When a Si vacancy near the interface of SiO2 on Si0.75Ge0.25(110) strained to Si (0.8 Å into the Si0.75Ge0.25 from interface 2, at a site bonded to 1 O + 3 Si) is calculated with HSE06 (remark: one site in one model; includes a wider rearrangement of the stack; not converged with the cell's size; this method missed its lab check), the position of the vertical 0 → -1 level above the top of the valence band of Si<sub>0.75</sub>Ge<sub>0.25</sub> is 1.10 eV, the structural relaxation energy after vertical charging, q = 0 to q = -1 is 0.20 eV, the position of the vertical -1 → 0 level above the top of the valence band of Si<sub>0.75</sub>Ge<sub>0.25</sub> is 0.63 eV, the structural relaxation energy after vertical charging, q = -1 to q = 0 is 0.28 eV and the offset ΔQ of the potential energy minima in the configuration coordinate diagram, 0/-1 is 4.6 amu^½ Å.